When HgTaNi2 (P4/mmm) is calculated with HSE06 (remark: without LO-TO splitting), the top zone-centre optical mode is 230 cm-1. We ran SevenNet-0+D3(BJ) (machine-learned potential) on Ga4BAs2Sb3 (Imm2) (remark: without LO-TO splitting) and found that its top zone-centre optical mode is 556 cm-1. When C3H3IN2O3 (P2_1/m) (pressure: 1.5 GPa) is calculated with rVV10 (remark: without LO-TO splitting), the top zone-centre optical mode is 3128 cm-1. We ran PET-OMAD-S (machine-learned potential) on IrRhGa4 (P4/mmm) (remark: without LO-TO splitting) and found that its top zone-centre optical mode is 204 cm-1. When C2H6N4Se2 (P2_1/c) is calculated with r2SCAN+D3(BJ) (remark: without LO-TO splitting), the top zone-centre optical mode is 3403 cm-1. We ran PBEsol on VMnIrNi (Pmmm) (remark: doubtful; without LO-TO splitting) and found that its top zone-centre optical mode is 267 cm-1. When SrPtSi3 (I4mm) is calculated with PET-OMat-S (machine-learned potential) (remark: without LO-TO splitting), the top zone-centre optical mode is 359 cm-1. When ZnCu2Al3 (P4/mmm) is calculated with SevenNet-0 (machine-learned potential) (remark: doubtful: it relaxed to a cell whose proportions differ from the given one's by over 8%; without LO-TO splitting), the top zone-centre optical mode is 370 cm-1. When C2H4N2S2 (P21/c) (at 4 GPa) is calculated with vdW-DF-cx (remark: without LO-TO splitting), the top zone-centre optical mode is 2963 cm-1. When RbScHf2O6 (P4/mmm) (on the lattice of RbAlHf2O6) is calculated with PBEsol (remark: without LO-TO splitting), the top zone-centre optical mode is 758 cm-1. We ran HISS on Sc2LiGa2 (P4/mbm) (remark: without LO-TO splitting) and found that its top zone-centre optical mode is 411 cm-1. We ran PET-OMat-S (machine-learned potential) on HfTaTi2O8 (C2/m) (remark: without LO-TO splitting) and found that its top zone-centre optical mode is 740 cm-1. We ran HSE06 on SrPtSn2Ge (I4mm) (remark: without LO-TO splitting) and found that its top zone-centre optical mode is 225 cm-1. We ran PET-OMAD-S (machine-learned potential) on Pd4CuIn (C2/m) (remark: without LO-TO splitting) and found that its top zone-centre optical mode is 212 cm-1. We ran LDA on AuSnSb (F-43m) (remark: without LO-TO splitting) and found that its top zone-centre optical mode is 103 cm-1. We ran HSE06 on MgYRh2Sn2 (P-3m1) (remark: without LO-TO splitting) and found that its top zone-centre optical mode is 288 cm-1.